{"formula": "GaN channel with a Si₀.₈Ta₀.₂O₂.₁ dielectric", "xc": "r²SCAN with hybrid band edges", "remark": "a learned potential made the glass", "hole barrier [eV]": 2.208}
{"formula": "crystalline MoTiN₂/HfO₂, interfacial oxygen 2 nm⁻²", "xc": "r²SCAN", "remark": "a learned potential made the glass", "work function of the parted electrode [eV]": 4.850, "unrelaxed work of separation [J/m²]": 3.823}
{"formula": "I4̄2d AgAlTe₂ (110) with a F4̄3m GaSb (110) overlayer, fit 3", "xc": "r²SCAN+rVV10 with dielectric-dependent hybrid r²SCAN band edges", "remark": "this method missed its lab check", "valence offset (film less substrate) [eV]": 0.97, "conduction offset (film less substrate) [eV]": -0.74}
{"formula": "Nb₂CS₂ bilayer", "xc": "r²SCAN+rVV10", "normal stiffness [GPa/nm]": 64.8, "shear stiffness [GPa/nm]": 19.0, "gap between the layers' outermost nuclei [Å]": 3.000}